DFT results

| compound | symmetry | case | theory | result |
|---|---|---|---|---|
| Si₄C₃Ge | Amm2, #38 | ε_[001] = +1%, uniaxial | PET-OMat-S (machine-learned potential) | V/N 12.9 Å³/atom |
| TaNbO₄ | Pmmm, #47 | ε_[010] = +1%, uniaxial | GGA-PBEsol | DOS within ~0.4 eV of E_F 0.419 states/eV per atom; elastic strain energy 1.563 meV/atom; tension-positive uniaxial stress 4.691 GPa |
| Al₄TeSe₂S | P3m1, #156 | - | SevenNet-l3i5+D3(BJ) (machine-learned potential) | B_0 23 GPa |
| hexagonal La₂O₂S | - | under biaxial strain of +2.4% in the (112̄0) plane, other dimensions fixed | GGA-PBEsol | computed minimum direct band gap 2.929 eV |